We ran SOGGA on the Pd₂NiTe₆(101̄0) surface in P3̄1m, trigonal (6.0 Å film) and found that its work function is 4.80 eV.
When the neutral S vacancy (V_S) in a sheet of ordered PtS₀.₅Te₁.₅ (36-atom cell) is calculated with sX-LDA (remark: doubtful: this k-mesh is coarse for a metal), the work function is 5.04 eV.
We ran r2SCAN on a slab model of the (100) surface of CaRuP (about 12 Å thick (on the ordered crystal's own axes), with La for the outermost Ca) and found that its work function is 2.62 eV.
We ran HSE06 on the Sc₅As₄Se(110) surface in I4/m, tetragonal (18.1 Å film) and found that its work function is 3.63 eV.
We ran r2SCAN on the iron chromium sulfide(001) surface in C2/m, monoclinic (5.1 Å film) (remark: doubtful: the result may have an error that comes from the set-up or the analysis) and found that its work function is 5.51 eV.
We ran r2SCAN on the TiRu₅Si₄(101) surface in P4/mmm, tetragonal (5.8 Å film) and found that its work function is 4.34 eV.
We ran HSE12 on the Sc₂HfP₂(101) surface in P4/mbm, tetragonal (12.7 Å film) and found that its work function is 3.66 eV.
We ran r2SCAN on the CoPt₃(112̄0) surface in R3̄m, rhombohedral (8.2 Å film) and found that its work function is 4.91 eV.
When the (001) surface of Ni4Au2Si7 in C2/m (7.5 Å film) is calculated with r2SCAN+SOC, the work function is 5.06 eV.
When the Y₂IrNi(110) surface in Fm3̄m, cubic (9.5 Å film) is calculated with BLYP, the work function is 2.38 eV.
We ran HISS on the (10-10) surface of Ti2Co3Ge in P63/mmc (4.2 Å film) and found that its work function is 4.28 eV.
When the delta-Al₃Ni₂(112̄0) surface (8.0 Å film) is calculated with HSE06, the work function is 4.76 eV.
We ran HSE06+D3(BJ) on a sheet of OsOF3 in Cmcm (1 layer) and found that its work function is 8.36 eV.
We ran r2SCAN on the Au₆CuIn₂(001) surface in P4₂/mnm, tetragonal (8.0 Å film) and found that its work function is 4.58 eV.
We ran HSE06 on the Mn₂CrCGe(100) surface in I4/mcm, tetragonal (10.4 Å film) (remark: doubtful) and found that its work function is 3.56 eV.
We ran PBEsol on the Ta₃MoSi₂(110) surface in Fmm2, orthorhombic (6.5 Å film) and found that its work function is 4.20 eV.
We ran r2SCAN+D3(BJ) on the Cu₈Sn(001) surface in I4/mmm, tetragonal (3.7 Å film) and found that its work function is 4.52 eV.
We ran HSE06 on the (110) surface of Pd8AgGa2 in C2/m (7.6 Å film) and found that its work function is 4.64 eV.
When a slab model of the (100) surface of BaAg₂GaGe (about 9 Å thick (on the ordered crystal's own axes)) is calculated with PBEsol, the work function is 3.62 eV.
When the RuNbO₄(100) surface in P4̄2₁m, tetragonal (4.8 Å film) is calculated with r2SCAN+D3(BJ), the work function is 5.92 eV.
When the Al₂BAs₃(100) surface in I4̄m2, tetragonal (9.4 Å film) is calculated with LDA, the work function is 4.98 eV.
When the Co₃Si(010) surface in Cmcm, orthorhombic (11.0 Å film) is calculated with r2SCAN, the work function is 4.80 eV.
We ran optB88-vdW on the LaPd₄In₂(101) surface in I4/mmm, tetragonal (8.7 Å film) and found that its work function is 4.61 eV.
When the BaMg₃(110) surface in Fm3̄m, cubic (22.0 Å film) is calculated with vdW-DF-cx, the work function is 1.34 eV.